DFT results

According to DFT-PBEsol, neutral S on the Se site in Sn2S3Se (space group Imm2) (24-atom supercell) has an average outward displacement of the defect's nearest neighbors of -0.013 Å and a displacement d_max of the most displaced host atom of 0.026 Å.
According to DFT-PBE, a neutral Sr vacancy in PtSrAs (space group P63/mmc) (24-atom supercell) has a density of states within about 0.4 eV of the Fermi energy of 0.657 states/eV per atom.